Simulation summary

- rubidium magnesium palladium chloride RbMgPdCl$_6$ (C2): r2SCAN+rVV10 effective hole mass along a direction 5° from the a axis 4.9 m_0, m$_h$* (∥ b) 18 m_0
- TiW3Fe8 (P3m1): r²SCAN saturation magnetisation μ_0M_s 1.47 T, Fermi-level spin polarization 39 %
- SrTi4(PO4)6 (R-3): r²SCAN stiffness coefficient c$_{15}$ -2.2 GPa
- titanium niobium carbide TiNbC (P3m1): r²SCAN average Bader volume per Ti atom 10.9 Å³, average Bader volume per Nb atom 17.7 Å³, average Bader volume per C atom 12.2 Å³